Calculated properties

HISS run on Sc₄WRu₅ intermetallic in #123 finished: calculated electronic band gap = 0.0 eV
r2SCAN+rVV10 run on Ir₅CuAl₄ intermetallic in #123, (110) face, film thickness 8.4 Å finished: WF = 5.2 eV
HSE06 run on sodium silver bismuth bromide (NaAg₂BiBr₆) in #146 finished: calculated largest gap near E_F = 3.467 eV, calculated highest occupied to lowest unoccupied eigenvalue gap = 3.467 eV
PBEsol run on Au4In4Bi3Sb in Cm, neutral In-on-Au antisite (next to 5 In and 3 Sb), 36-atom cell, from the pure elements (remark: doubtful) finished: formation energy = 0.8 eV